Task: estimate the DFT (r2SCAN) result for C-site Zr in 4H-SiC [No. 186] (4H polytype, quasi-cubic (k) C site, charge +1, 1 unpaired electron, Zr relaxed off the site).
Answer: shortest Zr–C distance among the neighbors of Zr and of its initial site 2.34 angstrom, radial force constant for the shortest Zr–C contact (counting C atoms neighbouring Zr or its unrelaxed site) 8.9 eV/Å², shortest Zr–Si distance among the neighbors of Zr and of its initial site 2.34 angstrom, radial force constant for the shortest Zr–Si contact (counting Si atoms neighbouring Zr or its unrelaxed site) 13.9 eV/Å², d(Zr–Si) for the 2nd–3rd closest Si neighboring Zr or its starting site 2.37 angstrom and Zr–Si stretching force constant for the 2nd to 3rd nearest Si atoms among the neighbors of Zr and of its initial site 15.6 eV/Å²